transition-state theory on optB88-vdW//r2SCAN+rVV10 predicts that tetrakis(ethylmethylamido)hafnium adsorbed on β-Si3N4(0001) with 6.0 OH and 6.0 NH per nm² (1.50 nm² cell) (remark: not checked against measurements; the slab has a lower form) has an Arrhenius activation energy of molecular desorption at 250 °C of 1.27 eV, a log10 of the first-order rate constant for molecular desorption in s⁻¹ at 150 °C of 5.1, a log10 of the first-order rate constant for molecular desorption in s⁻¹ at 250 °C of 8.0, a log10 of the first-order rate constant for molecular desorption in s⁻¹ at 350 °C of 10.0 and a log10 of the first-order rate constant for molecular desorption in s⁻¹ at 450 °C of 11.4.
transition-state theory on optB88-vdW//r2SCAN+rVV10 predicts that Si2Cl6 adsorbed on amorphous SiO2 with 4.1 OH/nm² (1.45 nm² supercell) (remark: not checked against measurements; one patch of a glass that a learned potential made; the slab has a lower form) has an Arrhenius activation energy of molecular desorption at 250 °C of 0.91 eV, a log10 of the first-order rate constant for molecular desorption in s⁻¹ at 150 °C of 6.1, a log10 of the first-order rate constant for molecular desorption in s⁻¹ at 250 °C of 8.2, a log10 of the first-order rate constant for molecular desorption in s⁻¹ at 350 °C of 9.6 and a log10 of the first-order rate constant for molecular desorption in s⁻¹ at 450 °C of 10.6.